Calculated properties

Q: What does r²SCAN give for Au₄O₄Zr (P1, no. 1)?
A: The theoretical density is 12.12 g/cm³, the energy relative to competing phases is 62 meV per atom and the electronic density of states at the Fermi level N(E_F) is 0.13 per eV per atom.

Q: What does r²SCAN give for Ba₂HfIrO₆ (R3̄m, no. 166)?
A: The theoretical density is 8.76 g/cm³, the energy relative to competing phases is -1 meV per atom and the E_coh per atom is 6.22 eV atom⁻¹.

Task: estimate the r2SCAN+rVV10 result for O₆Rh₂SnZn (R3, no. 146).
Answer: theoretical density 7.41 g/cm³, energy relative to competing phases 85 meV per atom and E_coh per atom 4.71 eV atom⁻¹

Q: What does r²SCAN give for BaZnAl2S5 (Pna21)?
A: The theoretical density is 3.19 g/cm³ and the E_coh per atom is 4.33 eV atom⁻¹.

Task: estimate the r2SCAN+rVV10 result for Ti6W7S26 (Cm) (no spin).
Answer: theoretical density 5.50 g/cm³, E_coh per atom 5.46 eV atom⁻¹ and electronic density of states at the Fermi level N(E_F) 0.157 per eV per atom

Q: What does r2SCAN+rVV10 give for CuLiS (F4̄3m, no. 216)?
A: The theoretical density is 4.08 g/cm³, the energy relative to competing phases is 33 meV per atom and the E_coh per atom is 3.78 eV atom⁻¹.

Q: What does r²SCAN give for wollastonite-type calcium metagermanate?
A: The theoretical density is 3.69 g/cm³, the energy relative to competing phases is 12 meV per atom and the E_coh per atom is 5.42 eV atom⁻¹.
In experiments on it, the density is 3.75 g/cm³ (wollastonite type).

Task: estimate the r²SCAN result for CGa₂ (P1̄, no. 2).
Answer: theoretical density 5.25 g/cm³, energy relative to competing phases 33 meV per atom, E_coh per atom 4.40 eV atom⁻¹ and electronic density of states at the Fermi level N(E_F) 0.13 per eV per atom

Task: estimate the r²SCAN result for HfLi₂Lu₃NO₁₁Ta₂ (P1, no. 1).
Answer: theoretical density 8.38 g/cm³, energy relative to competing phases 49 meV per atom and E_coh per atom 6.94 eV atom⁻¹

Q: What does r2SCAN+rVV10 give for molybdenum triselenide (MoSe₃) (P2₁, no. 4)?
A: The theoretical density is 5.90 g/cm³ and the E_coh per atom is 4.07 eV atom⁻¹.

Q: What does r²SCAN give for Lu₃O₄ (P1̄, no. 2)?
A: The theoretical density is 9.43 g/cm³, the energy relative to competing phases is 47 meV per atom, the E_coh per atom is 7.11 eV atom⁻¹ and the electronic density of states at the Fermi level N(E_F) is 0.06 per eV per atom.

Q: What does r²SCAN give for Cu2ZrRuO6 (Ibca)?
A: The theoretical density is 6.11 g/cm³, the energy relative to competing phases is 128 meV per atom and the E_coh per atom is 5.34 eV atom⁻¹.

Q: What does r2SCAN+rVV10 give for C₃₆N₂S₅ (C2, no. 5)?
A: The theoretical density is 2.22 g/cm³, the energy relative to competing phases is 71 meV per atom and the E_coh per atom is 6.97 eV atom⁻¹.

Q: What does r2SCAN+rVV10 give for As₃Mn₁₂PTe₆ (Cm, no. 8)?
A: The theoretical density is 5.28 g/cm³, the energy relative to competing phases is 28 meV per atom and the E_coh per atom is 3.65 eV atom⁻¹.

Task: estimate the r2SCAN+rVV10 result for SnNbSe4 (P3m1).
Answer: theoretical density 5.96 g/cm³, energy relative to competing phases 60 meV per atom, E_coh per atom 4.17 eV atom⁻¹ and electronic density of states at the Fermi level N(E_F) 0.23 per eV per atom

Task: estimate the r²SCAN result for BiO₅Sr₃ (Cc, no. 9).
Answer: theoretical density 5.95 g/cm³, energy relative to competing phases 28 meV per atom and E_coh per atom 4.85 eV atom⁻¹